DFT results

6-cation-layer rutile (P42/mnm) TiO2(100) slab in vacuum, ε_xx = ε_yy = +2%, clean slab; LDA on r2SCAN+rVV10 geometries (remark: not checked against measurements; these methods wrongly put other TiO2 phases below rutile); energy relative to the bulk rutile (P42/mnm) phase without strain: 347.0 meV per cation; energy of the equally strained crystal that it was cut from relative to the bulk rutile (P42/mnm) phase without strain: 51.0 meV per cation